{"formula": "AuK₂IBr₄", "sg": "C2/m", "xc": "r2SCAN meta-GGA", "E_mix (ref. K₂AuI₅ and K₂AuBr₅, both C2/m) [meV atom⁻¹]": 6.347}